With r2SCAN meta-GGA, we obtain for B$_{Si}$-Li$_{i}$ in diamond cubic Si (space group #227) (charge 0, C3v symmetry, local vibrational mode: the highest of 2, mainly a stretch of Si-B) a harmonic vibrational wavenumber of 650 cm⁻¹, an ω$_{harm}$ (64-site cell, 1 k-point) of 638 cm⁻¹, a harmonic vibrational frequency with the defect's ¹¹B replaced by ¹⁰B of 676 cm⁻¹, a harmonic frequency with ⁶Li replacing ⁷Li at the defect's Li site of 653 cm⁻¹ and an ω$_{harm}$ (²⁸Si → ³⁰Si at one Si 2.09 Å from defect B) of 648 cm⁻¹.